Calculated properties

compound & symmetry & system & method & remark & result \\
\hline
AsTa(10$\bar{1}$0) surface & P6$_3$/mmc & 17.3 Å thin film & HLE17 & - & density of states within about 0.2 eV of the Fermi level 0.619 states/eV per atom \\
Cu$_2$PdY$_3$ & P4/mmm & - & DFT-HSE06 & - & density of states within about 0.2 eV of the Fermi level 0.635 states/eV per atom \\
Os$_2$PuSi$_2$(100) surface & I4/mmm & 8.2 Å thin film & PBEsol+SOC & - & density of states within about 0.2 eV of the Fermi level 1.730 states/eV per atom; largest spin moment on one atom 4.684 μB; largest orbital moment on one atom, in size 2.793 μB \\
Au$_2$Mg$_3$Zn$_2$ & Cmmm & - & DFT-HSE06 & - & density of states within about 0.2 eV of the Fermi level 0.256 states/eV per atom \\
Ge$_3$Pt$_6$Si & Amm2 & - & r2SCAN+SOC & - & density of states within about 0.2 eV of the Fermi level 0.397 states/eV per atom \\
NSc$_2$Sn & - & (11-20) film, roughly 10 angstroms thick, using the ordered phase's crystallographic axes & DFT-PBEsol & - & density of states within about 0.2 eV of the Fermi level 0.494 states/eV per atom \\
YbSn3 & - & (111) film, about 11 Å thick & DFT-PBEsol & doubtful & density of states within about 0.2 eV of the Fermi level 0.412 states/eV per atom \\
Fe$_2$NiPdPt$_2$(010) surface & Cm & 3.8 Å thin film & DFT-PBEsol & - & density of states within about 0.2 eV of the Fermi level 1.133 states/eV per atom; spin polarisation near the Fermi level -61.25 %; largest spin moment on one atom 3.183 μB \\
Y5InAl4 & P4/mmm & (110) surface, 7.6 Å film & DFT (LDA) & - & density of states within about 0.2 eV of the Fermi level 1.109 states/eV per atom \\
rutile-type O$_2$Ru & - & - & DFT-r2SCAN & - & density of states within about 0.2 eV of the Fermi level 0.510 states/eV per atom \\
As$_2$Ta(001) surface & I4/mmm & 8.5 Å thin film & DFT-HSE06 & - & density of states within about 0.2 eV of the Fermi level 0.442 states/eV per atom \\
Ti3FeIr2 & P4/mmm & (101) surface, 8.4 Å film & BLYP & doubtful & density of states within about 0.2 eV of the Fermi level 0.749 states/eV per atom \\